Task: estimate the PBE result for TaTiSiGe (Pmmn, #59).
Answer: density of states within about 0.4 eV of the Fermi level 0.495 states/eV per atom

Task: estimate the rev-vdW-DF2 result for an As atom occupying a P lattice site (next to 2 Mo and 4 W) in Mo₂WTaP₄ (Pmm2, #25) ((001) biaxial strain ε_∥ = -0.8% (ordered-cell indexing), 12.5% As).
Answer: density of states within about 0.4 eV of the Fermi level 0.384 states/eV per atom

Task: estimate the r²SCAN result for a neutral N vacancy in HfTaCN (R3m) (28-atom cell).
Answer: density of states within about 0.4 eV of the Fermi level 0.305 states/eV per atom

Task: estimate the LAK result for Al substituting for Si (next to 4 Si) in Sn2GeSi5 (R3m) (1 in 20).
Answer: density of states within about 0.4 eV of the Fermi level 0.136 states/eV per atom

Task: estimate the r²SCAN result for the neutral B self-interstitial in MnB₂ (P6/mmm, #191) (supercell size: 24 atoms).
Answer: density of states within about 0.4 eV of the Fermi level 0.247 states/eV per atom, spin polarisation near the Fermi level 13.04 %, net spin moment of the cell 0.763 μB and largest spin moment on one atom 2.779 μB

Task: estimate the r²SCAN result for HfWO₄ (Pmmm, #47).
Answer: density of states within about 0.4 eV of the Fermi level 0.479 states/eV per atom

Q: What does r²SCAN give for a B atom occupying a N lattice site (site 1 of 3) in ZrHf₅N₆ (P-6m2, #187) (5.56% B-doped)?
A: The density of states within about 0.4 eV of the Fermi level is 0.234 states/eV per atom.

Task: estimate the r²SCAN result for Al₅Ag (P2/m, #10).
Answer: density of states within about 0.4 eV of the Fermi level 0.335 states/eV per atom

Q: What does PBE give for a neutral vacant Sn site (site 1 of 3) in Sn₃SiGe₄ (P3m1, #156) (supercell size: 32 atoms)?
A: The density of states within about 0.4 eV of the Fermi level is 0.246 states/eV per atom.

Task: estimate the r²SCAN result for Al₄CoRu (I4/mmm, #139).
Answer: density of states within about 0.4 eV of the Fermi level 0.362 states/eV per atom and highest zone-centre vibration of the computed cell 462.7 cm⁻¹

Q: What does PBE+D3(BJ) give for As substituting for S (site 2 of 3) in TaWS3Se (P3m1) (1 in 12) (remark: doubtful)?
A: The density of states within about 0.4 eV of the Fermi level is 0.465 states/eV per atom.

Task: estimate the PBEsol result for Cu₅Mg₃ (C222, #21).
Answer: density of states within about 0.4 eV of the Fermi level 0.305 states/eV per atom

Task: estimate the r²SCAN result for a neutral vacant Ge site (site 6 of 9) in Ge₉Sn (R3m, #160) (supercell size: 30 atoms).
Answer: density of states within about 0.4 eV of the Fermi level 0.207 states/eV per atom

Q: What does PBE give for a neutral vacant Ni site in NiPdSi₂ (P2₁/m, #11) (supercell size: 32 atoms)?
A: The density of states within about 0.4 eV of the Fermi level is 0.317 states/eV per atom.

Task: estimate the PW91 result for a Ni atom occupying a Co lattice site in β-AlCo (25% Ni-doped).
Answer: density of states within about 0.4 eV of the Fermi level 0.517 states/eV per atom, spin polarisation near the Fermi level 15.86 %, net spin moment of the cell 0.783 μB and largest spin moment on one atom 0.263 μB

Task: estimate the PBE+D3(BJ) result for a neutral vacant Se site (site 5 of 5) in Pt₃TeSe₅ (P3m1, #156) (supercell size: 36 atoms).
Answer: density of states within about 0.4 eV of the Fermi level 0.323 states/eV per atom